First-principles data

orthorhombic PtPdFeMg (Pmma, orthorhombic), Pmma chemical order, 100% hetero-pairs by DFT (r2SCAN) -> D_calc 10.76 g/cm³, average nearest-neighbor distance 2.674 angstrom
orthorhombic V2S5 (Pmmn, orthorhombic) by HSE06+D3(BJ) -> calculated direct gap Eg,dir 1.446 eV, harmonic mean of the directional hole effective masses 1.027 m₀
tetragonal CuAgTa (P4/nmm, tetragonal), ε_[100] = -1.5%, uniaxial by DFT-PBEsol -> volume 15.3 Å³ per atom
BaPdPt2O6 (Cmmm) by DFT (r2SCAN) -> density of electronic states g(E) within roughly 0.2 eV on either side of the Fermi level 0.206 states/eV per atom, shear modulus (VRH average) 53.01 GPa, E_VRH 145.0 GPa, VRH Poisson's ratio 0.368, vL (polycrystal) 5.206 km/s, isotropic aggregate VS 2.381 km/s
Al3NP2 (P3m1) by DFT-PBEsol (remark: doubtful: the gap is so narrow that the bands may be crossed or inverted) -> calculated direct gap Eg,dir 0.022 eV
M-type TaLuO4, -1% isotropic strain within the (001) plane by DFT-PBEsol -> harmonic mean of the directional hole effective masses 1.766 m₀, energy difference ΔE with respect to the unstrained lattice 2.247 meV atom⁻¹, average in-plane stress (σxx + σyy)/2 (tensile > 0) -2.788 GPa
trigonal Ga6Hf10N (P-31m, trigonal) by MS-B86bl -> density of electronic states g(E) within roughly 0.4 eV on either side of the Fermi level 0.661 states/eV per atom
orthorhombic ZnCd2MgTe4 (Pmm2, orthorhombic) by B3LYP -> calculated Eg 2.28 eV
BeHgC2N4 (C222) by PET-MAD-S 1.6 (machine-learned potential) -> volume 12.8 Å³ per atom
Cu2HgGeSe3Te (Aem2) by PET-MAD-S 1.6 (machine-learned potential) -> isotropic aggregate VS 1.809 km/s, Debye characteristic temperature from elastic data 207.8 K
cubic InGaCuPt (F-43m, cubic) by DFT (LDA) -> volume 15.1 Å³ per atom
trigonal Sn4Ge2STe5 (P3m1, trigonal) by DFT (r2SCAN) -> unit-cell edge length a 4.319 angstrom, lattice constant c 22.22 angstrom, D_calc 5.970 g/cm³, average nearest-neighbor distance 2.923 angstrom
trigonal Gd2BaSe3 (P-3m1, trigonal) by PET-OMat-S (machine-learned potential) (remark: not the ground state) -> min. optical phonon freq. at Γ (imag. as negative) 71.86 1/cm
monoclinic Pt8CoFe2 (C2/m, monoclinic) by DFT (r2SCAN) -> net spin moment 0.99 Bohr magnetons per atom
trigonal Ni9Pt2Co (P-3m1, trigonal), +0.5% isotropic strain within the (0001) plane by hybrid DFT (HSE06) -> net spin moment 0.91 Bohr magnetons per atom
tetragonal Ga2CoRh4Mg (P4/mmm, tetragonal), shear strain of +3.6% between the [001] and [110] directions by DFT-PBEsol -> density of electronic states g(E) within roughly 0.2 eV on either side of the Fermi level 0.783 states/eV per atom, spin polarization P close to the Fermi level -59.63 %, max. atomic spin moment ms 1.970 Bohr magnetons, energy difference ΔE with respect to the unstrained lattice 5.994 meV atom⁻¹, shear stress τ 4.015 GPa
tetragonal Zn2Au2Co2ZrHf (P-4m2, tetragonal) by HISS -> net spin moment 0.47 Bohr magnetons per atom
monoclinic Pt2Fe5 (C2/m, monoclinic) by MACE-MPA-0 (machine-learned potential) -> shear modulus (VRH average) 51.33 GPa, E_VRH 141.6 GPa, VRH Poisson's ratio 0.380, vL (polycrystal) 4.700 km/s, isotropic aggregate VS 2.070 km/s, Debye characteristic temperature from elastic data 294.0 K
hexagonal Ta2WS4Se2 (P-6m2, hexagonal) by rev-vdW-DF2 -> calculated Eg 0.00 eV
Hf3Al5 (Pmmm), on the lattice of Hf3Ga5 by hybrid DFT (HSE06) -> density of electronic states g(E) within roughly 0.2 eV on either side of the Fermi level 0.338 states/eV per atom
tetragonal Au2RuMg3 (P4/mmm, tetragonal) by LAK -> density of electronic states g(E) within roughly 0.2 eV on either side of the Fermi level 0.440 states/eV per atom
monoclinic SnZrBaO5 (C2/c, monoclinic) by rigid-ion Morse (force field) -> volume 16.4 Å³ per atom
Sc2PtCoGa4 (Amm2) by DFT (r2SCAN) -> D_calc 7.998 g/cm³, average nearest-neighbor distance 2.528 angstrom, unit-cell edge length a 6.560 angstrom, b-axis lattice constant 4.106 angstrom, lattice constant c 9.601 angstrom, average nearest-neighbor distance at the 9-coordinate Pt site 2.657 angstrom
orthorhombic AgNi3Fe (Cmcm, orthorhombic) by DFT (r2SCAN) -> net spin moment 1.00 Bohr magnetons per atom